Calculated properties

According to r²SCAN, Na2MnCr2Se6 in C2/m has a Na a-axis RMS displacement at 298 K of 0.154 Å, a √⟨u_b²⟩ of Na at 298 K of 0.157 Å, an rms thermal displacement of Na atoms parallel to c at 298 K of 0.134 Å, a Mn a-axis RMS displacement at 298 K of 0.082 Å, a √⟨u_b²⟩ of Mn at 298 K of 0.081 Å and an rms thermal displacement of Mn atoms parallel to c at 298 K of 0.106 Å.
According to r2SCAN+rVV10, zirconium tin sulfide (ZrSnS3) in Pnma has a Zr a-axis RMS displacement at 298 K of 0.105 Å, a √⟨u_b²⟩ of Zr at 298 K of 0.087 Å, an rms thermal displacement of Zr atoms parallel to c at 298 K of 0.111 Å, a Sn a-axis RMS displacement at 298 K of 0.123 Å, a √⟨u_b²⟩ of Sn at 298 K of 0.112 Å and an rms thermal displacement of Sn atoms parallel to c at 298 K of 0.172 Å.